Calculated properties

HSE06 ΔSCF on r2SCAN+rVV10 geometries gives a Cl atom (bonded to S; accepting an H bond from O; one of 2 alike) of intact adsorbed SOCl2 on non-crystalline HfO2 carrying 6.7 OH per nm² of surface (coverage 0.84 per nm²) (remark: its lab check passed, but had no case like this; one small patch, and a learned potential made the glass; at best metastable, as a reacted form is lower; less sure, as electrons probably drifted into a level that the hole pulls down) a Cl 2p3/2 binding energy (referenced to the vacuum level of the adsorbate-free surface, calibrated to one measured line) of 204.63 eV.